{"compound": "rhombohedral Cd₅SSeTe₃", "space_group": "R3m, no. 160", "system": "R3m order with 21% unlike pairs", "method": "SevenNet-l3i5 (machine-learned potential)", "relative energy taking the R3m atomic ordering with 14% unlike-species pairs as zero [meV atom⁻¹]": 0.990}
{"compound": "rhombohedral Mg₃Hg₄Se₇", "space_group": "R3m, no. 160", "system": "R3m order with 29% unlike pairs", "method": "PBEsol", "relative energy taking the R3m atomic ordering with 14% unlike-species pairs as zero [meV atom⁻¹]": 1.824}
{"compound": "rhombohedral GaAl₃BAs₅", "space_group": "R3m, no. 160", "system": "R3m order with 29% unlike pairs", "method": "r²SCAN", "relative energy taking the R3m atomic ordering with 14% unlike-species pairs as zero [meV atom⁻¹]": 8.168}